Simulation summary

With ωB97M-V/SMD//B3LYP-D4, we obtain for the first intermediate in the aqueous cleavage of the Si-N bond of Si(SiH3)2(NH2)-NHSiH3 (a cluster model of silicon-rich nitride) by HF with H3O⁺ (3 further explicit waters, etchant at 1 mol/L, its parts already together, associative path; at this point: adduct) a WBI of the Si–N bond to the leaving group of 0.76, an IAO charge on the central Si atom of 0.97 e, a charge of the departing N atom in the intrinsic atomic orbital basis of -1.14 e and a Wiberg bond index of the newly formed Si–F bond of 0.40.

Calculations on an O atom (bonded to 3 In and 1 Zn at 1.98 to 2.22 Å) in a-InGaZnO (In:Ga:Zn = 3:1:1) (defect-free, melt-quenched sample 8) with r2SCAN meta-GGA (remark: such values missed their lab check; a learned potential made the glass; the sign means little, as η is near 1) yield a ¹⁷O quadrupolar coupling constant C_Q of -0.91 MHz and a η (EFG) of 0.94.